## Ba4Ag4Ge2Te9(121) (space group Pbam)
DFT (r2SCAN) results
surface energy γ: 0.40 J m-2

## Ca2Pd2Sb(001) (space group Fdd2)
DFT (r2SCAN) results
surface energy γ: 0.87 J m-2

## Mg16TeS15(321) (space group I-43m)
DFT (r2SCAN) results
remark: perhaps lowered by a distortion
surface energy γ: 0.90 J m-2

## PdSnSe2(121) (space group Pmn21)
r²SCAN+rVV10 results
surface energy γ: 0.71 J m-2

## Ag8In3(010) (space group P21/m)
DFT (r2SCAN) results
surface energy γ: 0.76 J m-2

## ScHf3Zr2(21-30) (space group P-62m)
DFT (r2SCAN) results
surface energy γ: 1.88 J m-2

## HfMoAl(021) (space group Cmcm)
DFT (r2SCAN) results
surface energy γ: 2.32 J m-2

## L10 TiGa(100) (space group P4/mmm)
DFT (LDA) results
surface energy γ: 2.11 J m-2

## PbAs2O6(0001) (space group P-31m)
DFT (r2SCAN) results
surface energy γ: 0.46 J m-2

## Ba2MgMoO6(111) (space group Fm-3m)
DFT (r2SCAN) results
surface energy γ: 1.22 J m-2

## Ba11Sr4LuO16 (space group I4/mmm), (103) surface
DFT (r2SCAN) results
surface energy γ: 0.51 J m-2

## HfCuGa (space group P63/mmc), (10-12) surface
DFT (r2SCAN) results
surface energy γ: 1.68 J m-2

## CoAl4(100) (space group Imma), spin-restricted
DFT (r2SCAN) results
surface energy γ: 1.44 J m-2

## orthorhombic LiGaS2(120)
r²SCAN+rVV10 results
surface energy γ: 0.67 J m-2

## HfCuGe(110) (space group I4/mmm)
DFT (r2SCAN) results
surface energy γ: 1.66 J m-2

## CaLa2SnN(110) (space group P4/mmm)
r²SCAN+rVV10 results
surface energy γ: 1.04 J m-2

## Ga2GeO5 (space group P-1), (100) surface
DFT (r2SCAN) results
surface energy γ: 0.93 J m-2

## Ba2Ag5Zn5(010) (space group Amm2)
r²SCAN+rVV10 results
surface energy γ: 0.91 J m-2

## Ag8Ta3Nb4AsO24(103) (space group I4/mmm)
DFT (r2SCAN) results
remark: perhaps lowered by a distortion
surface energy γ: 0.95 J m-2

## ZrZnGa2(100) (space group P4/mmm)
DFT (r2SCAN) results
surface energy γ: 1.46 J m-2

## Gd2(CN2)NI(201) (space group Cmmm)
DFT (r2SCAN) results
surface energy γ: 0.55 J m-2

## Sr2Al6O11(001) (space group Pnnm)
DFT (r2SCAN) results
surface energy γ: 1.74 J m-2

## La2Cu2Ga(041) (space group Cmmm)
DFT (r2SCAN) results
surface energy γ: 0.80 J m-2

## Dy2Fe14Al3(10-11) (space group R-3m)
DFT (r2SCAN) results
surface energy γ: 1.82 J m-2

## La4PdCu3(102) (space group Pm)
DFT (LDA) results
surface energy γ: 1.07 J m-2

## Ag4CdGe2S7 (space group Cc), (100) surface
DFT (r2SCAN) results
surface energy γ: 0.37 J m-2

## Zn3Bi4Sb2(10-1) (space group P-1)
r²SCAN+rVV10 results
surface energy γ: 0.39 J m-2

## PbSnSe2(0001) (space group R-3m)
RPBE results
surface energy γ: 0.08 J m-2

## Ti2AlO(10-10) (space group P63/mmc)
DFT (r2SCAN) results
surface energy γ: 1.59 J m-2

## Hf3Ni2Si3(130) (space group Cmcm), spin-restricted
DFT (r2SCAN) results
surface energy γ: 2.10 J m-2

## PbZnIn2O6(0001) (space group R3)
DFT (r2SCAN) results
remark: may be polar
surface energy γ: 1.17 J m-2

## KBa7W8O32 (space group I-4), (103) surface
DFT (r2SCAN) results
surface energy γ: 0.51 J m-2